Compound	Space group	System	Theory	Remark	Surface energy per unit area [J m-2]
Hf3CN(01-15)	R3m, No. 160	-	PBEsol	-	1.91
Ca3YO4	Cmmm	(100) surface	r2SCAN	-	0.67
Sr6PbFe4O10Br4Cl2(001)	Pmm2, No. 25	-	r2SCAN+U	-	0.08
GdYH2O2(013)	Pmc21, No. 26	-	r2SCAN	-	0.92
Mo3Te2Se4(001)	Cm, No. 8	-	r2SCAN+rVV10	-	0.18
fluorite-type CuAl2	Fm-3m	(110) surface	PBEsol	-	1.45
GaAsO4(010)	Cmmm, No. 65	-	r2SCAN	-	0.54
TlBa2NbO6(123)	I4/m, No. 87	-	r2SCAN	may be polar	1.11
LiAgHg2CdTe4(101)	P-42m, No. 111	-	r2SCAN+rVV10	-	0.34
Na2AlTaO5(011)	Cc, No. 9	-	r2SCAN	-	1.18
SiAsH(11-26)	R3m, No. 160	-	r2SCAN+rVV10	-	0.67
ThMg2Bi2(01-12)	P-3m1, No. 164	-	r2SCAN	-	0.43
AuGa5Te8	P-42m	(001) surface	r2SCAN+rVV10	-	0.25
Pb4TiSn2TeO13(121)	P21, No. 4	-	r2SCAN	-	1.01
ScMo2C2H	Imm2	(011) surface	r2SCAN	-	2.02
Pt2TiO6(111)	P42/mnm, No. 136	-	r2SCAN	may be polar	1.65